Computed values

Task: estimate the r2SCAN result for the (110) orthorhombic MnAl₆ surface.
Answer: E_surf 1.3 J m-2

Task: estimate the r2SCAN result for the (011̄1) Mg₂Rh₃Bi surface (P3̄m1, #164).
Answer: E_surf 1.3 J m-2

Q: What does r2SCAN give for the (100) MnNi₇ surface (Fm3̄m, #225)?
A: The E_surf is 2.5 J m-2.

Q: What does r2SCAN+rVV10 give for the (112̄3) ordered Hg₀.₂Cd₀.₈Te surface (R3m, #160)?
A: The E_surf is 0.4 J m-2.

Q: What does r2SCAN give for the (101) surface of Li2AgAsS4 (I-42m)?
A: The E_surf is 0.3 J m-2.

Q: What does r2SCAN+rVV10 give for the (101̄7) LiYS₂ surface (R3̄m, #166)?
A: The E_surf is 0.6 J m-2.

Q: What does r2SCAN give for the (110) surface of Ta4BeB3 (Pmm2)?
A: The E_surf is 3.5 J m-2.

Task: estimate the r2SCAN result for the (123) Ta₅Mo₆Fe surface (Immm, #71).
Answer: E_surf 2.8 J m-2